Task: estimate the PBEsol ΔSCF on r2SCAN+rVV10 geometries result for a C atom (in C4H10AlO; bonded to 3 H and Al) of reacted AlMe2(OiPr) (split into C4H10AlO (on O) and CH3 (on Si)) on a-SiO2 with OH coverage of 4.1 nm⁻² (adsorbed at an areal density of 0.69/nm²) (remark: not checked against measurements; one small patch, and a learned potential made the glass; the surface is metastable, as it has a lower form; other products may be lower).
Answer: C 1s CLS (reference: C bonded to 3 H and Al in AlMe2(OiPr) gas) -0.03 eV